At the r²SCAN+rVV10 level, Ge/Ti co-doped tetragonal ZrO2 (P42/nmc) with 6.25% Ge and 6.25% Ti on the cation sites (stress-free, one quasi-random Zr28Ge2Ti2O64 cell) shows a Ge effective coordination number of 4.0, a mean bond distance of Ge to its bonded neighbours of 1.788 Å, a Zr effective coordination number of 6.4, a mean bond distance of Zr to its bonded neighbours of 2.138 Å, a Ti effective coordination number of 5.3 and a mean bond distance of Ti to its bonded neighbours of 1.969 Å. According to r²SCAN+rVV10, polar orthorhombic (Pca21) ZrO2 with Ge on 3.12% of the cation sites and Sn on 3.12% of the cation sites (stress-free, one quasi-random Zr30GeSnO64 cell) has a Ge effective coordination number of 5.5, a mean bond distance of Ge to its bonded neighbours of 1.922 Å, a Zr effective coordination number of 6.6, a mean bond distance of Zr to its bonded neighbours of 2.141 Å, a Sn effective coordination number of 6.2 and a mean bond distance of Sn to its bonded neighbours of 2.099 Å.